First-principles data

Sr2MgZnBi4 (I-4m2) / r2SCAN+rVV10 / quadrupole coupling size (Mg): 1.75 MHz / highest NQR line (Mg): 0.525 MHz / field gradient Vzz (Zn): 0.01 ×10²¹ V/m²
NaSm3GeS7 (P63) / DFT-r2SCAN / quadrupole coupling size (Ge): 11.3 MHz / highest NQR line (Ge): 1.89 MHz